Simulation summary

N_O in amorphous In-Ga oxide (In:Ga = 1:1), charge -1, as a nitride ion, with N bonded to Ga at 1.87 Å, Ga at 1.88 Å, In at 2.15 Å, In at 2.36 Å by r²SCAN (remark: a learned potential made the glass) -> highest harmonic vibrational frequency of the defect atoms (host fixed) 701 cm-1, Bader effective charge of that N -1.62 e
N_O in amorphous In-Ga oxide (In:Ga = 3:1), defect charge -1, nitride anion with one Ga–N bond of 1.92 Å and three In–N bonds of 2.12, 2.14 and 2.21 Å by r²SCAN (remark: a learned potential made the glass) -> highest harmonic vibrational frequency of the defect atoms (host fixed) 664 cm-1, Bader effective charge of that N -1.57 e
one added water molecule (whole or as two hydroxyls) in amorphous InGaZnO4 of low density (5.53 g/cm³), charge 0, as two hydroxyls, with O bonded to In at 2.14 Å, In at 2.21 Å, In at 2.26 Å, and O bonded to In at 2.14 Å, In at 2.20 Å by r²SCAN (remark: a learned potential made the glass) -> highest harmonic vibrational frequency of the defect atoms (host fixed) 3718 cm-1, average partial charge of that oxygen from Bader analysis -1.29 e
single H2O inserted into amorphous In-Ga-Zn oxide (5:1:3 cation ratio) as an intact molecule or an OH pair, charge 0, as two hydroxyls, with O bonded to In at 2.11 Å, Zn at 2.12 Å, In at 2.28 Å, and O bonded to Zn at 2.13 Å, In at 2.28 Å, Zn at 2.37 Å, Zn at 2.50 Å by r²SCAN (remark: a learned potential made the glass) -> highest harmonic vibrational frequency of the defect atoms (host fixed) 3695 cm-1, average partial charge of that oxygen from Bader analysis -1.29 e